{"formula": "MAX-phase Ti₂GaC", "case": "B in dilute solid solution", "xc": "r2SCAN", "ΔH_sol(B on C site) [eV]": -0.47, "enthalpy of solution of B substituting for C at the solubility limit [eV]": 1.01, "change in supercell volume on replacing one carbon atom with boron [Å³]": 2.7}
{"formula": "monoclinic HfNb₅C₆", "sg": "C2/m", "case": "B in dilute solid solution", "xc": "r2SCAN", "ΔH_sol(B on C site) [eV]": 0.15, "enthalpy of solution of B substituting for C at the solubility limit [eV]": 0.73, "change in supercell volume on replacing one carbon atom with boron [Å³]": 1.9}
{"formula": "monoclinic Nb₅C₂", "sg": "C2/c", "case": "B in dilute solid solution", "xc": "r2SCAN", "ΔH_sol(B on C site) [eV]": -0.90, "enthalpy of solution of B substituting for C at the solubility limit [eV]": 0.88, "change in supercell volume on replacing one carbon atom with boron [Å³]": 2.6}
{"formula": "monoclinic Ti₂Mo₂C₃", "sg": "C2/m", "case": "B in dilute solid solution", "xc": "r2SCAN", "ΔH_sol(B on C site) [eV]": -0.25, "enthalpy of solution of B substituting for C at the solubility limit [eV]": 0.87, "change in supercell volume on replacing one carbon atom with boron [Å³]": 1.7}